Simulation summary

## the transition state of the gas-phase ligand exchange Nb((CH3)3CN)(N(CH3)2)3 + SiH2Cl2 → Nb((CH3)3CN)(N(CH3)2)2Cl + SiH2ClN(CH3)2, singlet path
ωB97X-D3(BJ) results
absolute value of the imaginary frequency: 112 cm^-1
sum of Hirshfeld charges on the atoms of the first reactant: 0.02 e

## transition state for the gas-phase ligand-exchange reaction NbCl5 + SiH2I2 → NbCl4I + SiH2ClI, singlet pathway
ωB97X-D3(BJ) results
absolute value of the imaginary frequency: 120 cm^-1
sum of Hirshfeld charges on the atoms of the first reactant: 0.01 e